Computed values

When Cd2SnO4 in Pbam is calculated with revPBE, the formation energy is -1.17 eV/atom.